ordered In$_{0.6}$Al$_{0.4}$As in Cm by SevenNet-0 (machine-learned potential) -> elastic-constant Debye temperature T$_{D}$ 237.9 K
ordered AlP$_{0.4}$As$_{0.6}$ in Imm2 by PET-MAD-S 1.6 (machine-learned potential) -> elastic-constant Debye temperature T$_{D}$ 432.8 K
AlGaNP in Pmm2 by PET-MAD-S 1.6 (machine-learned potential) -> elastic-constant Debye temperature T$_{D}$ 571.4 K
ZnCoO$_{2}$ in Cm by rigid-ion Morse (force field) -> elastic-constant Debye temperature T$_{D}$ 378.9 K
ordered In$_{0.5}$Ga$_{0.5}$P$_{0.5}$Sb$_{0.5}$ in R3m by DFT-r2SCAN -> elastic-constant Debye temperature T$_{D}$ 284.4 K
marcasite-type iron diselenide in Pnnm by DFT-r2SCAN -> elastic-constant Debye temperature T$_{D}$ 485.4 K [experiment: Debye temperature 366 K (calorimetric, near 0 K, from T^3 law)]
GaCr$_{2}$ in I4/mmm by DFT-PBEsol -> elastic-constant Debye temperature T$_{D}$ 529.7 K
AlIn$_{6}$As$_{7}$ in Cm by MACE-MPA-0 (machine-learned potential) -> elastic-constant Debye temperature T$_{D}$ 225.7 K
ordered Ga$_{0.5}$Al$_{0.5}$As in P3m1 by revPBE -> elastic-constant Debye temperature T$_{D}$ 343.3 K
ordered Hf$_{0.5}$Zr$_{0.5}$N in P4/mmm by DFT-PBEsol -> elastic-constant Debye temperature T$_{D}$ 573.7 K
MoTa in Pm-3m by DFT-PBEsol -> elastic-constant Debye temperature T$_{D}$ 333.6 K
isoferroplatinum (FePt$_{3}$) by optB86b-vdW (remark: not the ground state) -> elastic-constant Debye temperature T$_{D}$ 292.3 K
LiBSiSe$_{4}$ in I-4 by DFT-PBEsol -> elastic-constant Debye temperature T$_{D}$ 260.6 K
In3Ga3P2As4 in Cm by PET-OMat-S (machine-learned potential) -> elastic-constant Debye temperature T$_{D}$ 282.4 K
Al$_{2}$InP$_{3}$ in P3m1 by DFT-r2SCAN -> elastic-constant Debye temperature T$_{D}$ 437.7 K
AlSc$_{2}$YN$_{4}$ in P2/m by DFT-r2SCAN -> elastic-constant Debye temperature T$_{D}$ 786.8 K
MgHgZn2S4 in P3m1 by DFT-PBE -> elastic-constant Debye temperature T$_{D}$ 265.9 K
Ga$_{2}$TlP$_{3}$ in I-4m2 by DFT (LDA) -> elastic-constant Debye temperature T$_{D}$ 332.1 K
Ge$_{3}$As$_{4}$ in P6$_{3}$ by SevenNet-0 (machine-learned potential) -> elastic-constant Debye temperature T$_{D}$ 107.7 K
ruthenium diphosphide in Pnnm, lattice fixed to that of RuAs$_{2}$ by DFT-PBE -> elastic-constant Debye temperature T$_{D}$ 540.4 K
palladium silicide in I4/mmm by DFT-PBE -> elastic-constant Debye temperature T$_{D}$ 293.7 K [experiment: Pd2Si (P-62m): Debye temperature 337 K (calorimetric, low-temperature specific heat)]
β-quartz silica by CHGNet 0.3.0 (machine-learned potential) -> elastic-constant Debye temperature T$_{D}$ 520.5 K [experiment: SiO2 (phase not stated): Debye temperature 586 K (single crystal)]
LiAlC in P63/mmc by DFT-PBE -> elastic-constant Debye temperature T$_{D}$ 688.1 K
CdBe4S3Se2 in R3m by DFT-PBEsol -> elastic-constant Debye temperature T$_{D}$ 427.1 K